Computed values

Within r2SCAN, Pt8In2Sb (space group P4/mmm) is found to have a mean Bader atomic volume of platinum of 18.2 Å³, a mean Bader atomic volume of indium of 12.8 Å³ and a mean Bader atomic volume of antimony of 16.4 Å³.
Within r2SCAN, calcium rhodium iridium germanide (Ca2RhIrGe4) (space group No. 38) is found to have a mean Bader atomic volume of calcium of 13.5 Å³, a mean Bader atomic volume of rhodium of 20.5 Å³, a mean Bader atomic volume of iridium of 23.4 Å³ and a mean Bader atomic volume of germanium of 20.3 Å³.
Within r2SCAN+U+rVV10, lithium molybdenum bromide (Li2MoBr6) (space group No. 148) is found to have a mean Bader atomic volume of lithium of 3.7 Å³, a mean Bader atomic volume of molybdenum of 13.7 Å³ and a mean Bader atomic volume of bromine of 34.7 Å³.
Within r2SCAN, EuZnSbF (space group P4/nmm) is found to have a mean Bader atomic volume of europium of 19.8 Å³, a mean Bader atomic volume of zinc of 16.2 Å³, a mean Bader atomic volume of antimony of 35.4 Å³ and a mean Bader atomic volume of fluorine of 13.7 Å³.
intermetallic Gd6Ni2Sn (space group No. 71) was studied in r2SCAN, where its mean Bader atomic volume of gadolinium equals 24.3 Å³, its mean Bader atomic volume of nickel equals 24.5 Å³ and its mean Bader atomic volume of tin equals 40.7 Å³.
MgMn2(PO4)2 (space group C2/c) was studied in r2SCAN+U, where its mean Bader atomic volume of magnesium equals 5.2 Å³, its mean Bader atomic volume of manganese equals 10.8 Å³, its mean Bader atomic volume of phosphorus equals 2.8 Å³ and its mean Bader atomic volume of oxygen equals 14.8 Å³.
C16H10O6 (space group P21/c) was studied in r2SCAN+rVV10, where its mean Bader atomic volume of carbon equals 9.4 Å³, its mean Bader atomic volume of hydrogen equals 5.4 Å³ and its mean Bader atomic volume of oxygen equals 16.2 Å³.
intermetallic YbCdPb (space group No. 189) was studied in r2SCAN, where its mean Bader atomic volume of ytterbium equals 19.6 Å³, its mean Bader atomic volume of cadmium equals 25.5 Å³ and its mean Bader atomic volume of lead equals 36.1 Å³.
Within r2SCAN, scandium rhodium germanide (Sc3Rh2Ge4) (space group No. 12) is found to have a mean Bader atomic volume of scandium of 11.5 Å³, a mean Bader atomic volume of rhodium of 19.9 Å³ and a mean Bader atomic volume of germanium of 20.8 Å³.
rubidium potassium sodium chloride (RbK2NaCl4) (space group No. 63) was studied in r2SCAN+rVV10, where its mean Bader atomic volume of rubidium equals 30.5 Å³, its mean Bader atomic volume of potassium equals 21.2 Å³, its mean Bader atomic volume of sodium equals 9.7 Å³ and its mean Bader atomic volume of chlorine equals 40.5 Å³.
Within r2SCAN, calcium cobalt carbide (Ca2CoC4) (space group No. 72) is found to have a mean Bader atomic volume of calcium of 12.7 Å³, a mean Bader atomic volume of cobalt of 12.6 Å³ and a mean Bader atomic volume of carbon of 14.7 Å³.
BrI4K4Rb (space group No. 87) was studied in r2SCAN+rVV10, where its mean Bader atomic volume of rubidium equals 29.7 Å³, its mean Bader atomic volume of potassium equals 23.0 Å³, its mean Bader atomic volume of iodine equals 62.4 Å³ and its mean Bader atomic volume of bromine equals 51.6 Å³.
Rb2PdI3F (space group Amm2) was studied in r2SCAN+rVV10, where its mean Bader atomic volume of rubidium equals 27.6 Å³, its mean Bader atomic volume of palladium equals 24.1 Å³, its mean Bader atomic volume of iodine equals 47.1 Å³ and its mean Bader atomic volume of fluorine equals 16.8 Å³.
Within r2SCAN, sodium chromium vanadium selenide (NaCrVSe4) (space group No. 6) is found to have a mean Bader atomic volume of sodium of 10.4 Å³, a mean Bader atomic volume of chromium of 10.4 Å³, a mean Bader atomic volume of vanadium of 10.1 Å³ and a mean Bader atomic volume of selenium of 32.0 Å³.
Within r2SCAN, CaIrZnIn (space group C2/m) is found to have a mean Bader atomic volume of calcium of 14.3 Å³, a mean Bader atomic volume of iridium of 27.4 Å³, a mean Bader atomic volume of zinc of 18.3 Å³ and a mean Bader atomic volume of indium of 23.6 Å³.
Within r2SCAN, cerium zirconium titanium nitride (Ce2ZrTiN5) (space group No. 36) is found to have a mean Bader atomic volume of cerium of 16.5 Å³, a mean Bader atomic volume of zirconium of 10.8 Å³, a mean Bader atomic volume of titanium of 8.0 Å³ and a mean Bader atomic volume of nitrogen of 13.5 Å³.
YF3 (space group P63/m) was studied in r2SCAN, where its mean Bader atomic volume of yttrium equals 11.5 Å³ and its mean Bader atomic volume of fluorine equals 13.3 Å³.
Within r2SCAN, intermetallic Y3Rh7Cu2 (space group No. 166) is found to have a mean Bader atomic volume of yttrium of 14.7 Å³, a mean Bader atomic volume of rhodium of 18.6 Å³ and a mean Bader atomic volume of copper of 13.1 Å³.
intermetallic BaRh2Zn5 (space group No. 71) was studied in r2SCAN, where its mean Bader atomic volume of barium equals 27.8 Å³, its mean Bader atomic volume of rhodium equals 22.3 Å³ and its mean Bader atomic volume of zinc equals 17.6 Å³.
Within r2SCAN, CrAg3Au12 (space group P4/mmm) is found to have a mean Bader atomic volume of chromium of 11.3 Å³, a mean Bader atomic volume of silver of 15.2 Å³ and a mean Bader atomic volume of gold of 18.4 Å³.
Within r2SCAN, gold indium germanide (Au2InGe) (space group No. 166) is found to have a mean Bader atomic volume of gold of 24.4 Å³, a mean Bader atomic volume of indium of 18.9 Å³ and a mean Bader atomic volume of germanium of 16.2 Å³.
Within r2SCAN, lanthanum copper tin selenide (LaCuSnSe3) (space group No. 62) is found to have a mean Bader atomic volume of lanthanum of 22.2 Å³, a mean Bader atomic volume of copper of 14.3 Å³, a mean Bader atomic volume of tin of 24.3 Å³ and a mean Bader atomic volume of selenium of 29.9 Å³.
Within r2SCAN+U, Na2UF6 (space group P321) is found to have a mean Bader atomic volume of sodium of 8.3 Å³, a mean Bader atomic volume of uranium of 15.3 Å³ and a mean Bader atomic volume of fluorine of 13.7 Å³.
Within r2SCAN, intermetallic Rh5PdGa6 (space group No. 71) is found to have a mean Bader atomic volume of rhodium of 16.4 Å³, a mean Bader atomic volume of palladium of 16.0 Å³ and a mean Bader atomic volume of gallium of 11.1 Å³.
niobium gold nitride (Nb2AuN) (space group No. 63) was studied in r2SCAN, where its mean Bader atomic volume of niobium equals 13.4 Å³, its mean Bader atomic volume of gold equals 20.6 Å³ and its mean Bader atomic volume of nitrogen equals 9.9 Å³.
Na2(H6TeO6)(SO4) (space group Cc) was studied in r2SCAN, where its mean Bader atomic volume of sodium equals 8.7 Å³, its mean Bader atomic volume of hydrogen equals 1.6 Å³, its mean Bader atomic volume of tellurium equals 8.5 Å³, its mean Bader atomic volume of sulfur equals 3.6 Å³ and its mean Bader atomic volume of oxygen equals 16.7 Å³.
intermetallic SrTi2Ir2 (space group No. 139) was studied in r2SCAN, where its mean Bader atomic volume of strontium equals 17.8 Å³, its mean Bader atomic volume of titanium equals 11.2 Å³ and its mean Bader atomic volume of iridium equals 30.4 Å³.
intermetallic Sr2Ni3Al9 (space group No. 15) was studied in r2SCAN, where its mean Bader atomic volume of strontium equals 16.9 Å³, its mean Bader atomic volume of nickel equals 24.5 Å³ and its mean Bader atomic volume of aluminum equals 14.1 Å³.
thallium chromium titanium chloride (TlCrTiCl6) (space group No. 15) was studied in r2SCAN+U+rVV10, where its mean Bader atomic volume of thallium equals 32.6 Å³, its mean Bader atomic volume of chromium equals 11.6 Å³, its mean Bader atomic volume of titanium equals 9.6 Å³ and its mean Bader atomic volume of chlorine equals 30.8 Å³.
Ti4N3 (space group R-3m) was studied in r2SCAN, where its mean Bader atomic volume of titanium equals 10.2 Å³ and its mean Bader atomic volume of nitrogen equals 11.3 Å³.
Cl3NP2Sr6 (space group No. 12) was studied in r2SCAN+rVV10, where its mean Bader atomic volume of strontium equals 19.9 Å³, its mean Bader atomic volume of phosphorus equals 40.0 Å³, its mean Bader atomic volume of nitrogen equals 24.4 Å³ and its mean Bader atomic volume of chlorine equals 34.8 Å³.
Within r2SCAN, intermetallic BaIn5 (space group No. 191) is found to have a mean Bader atomic volume of barium of 29.6 Å³ and a mean Bader atomic volume of indium of 29.6 Å³.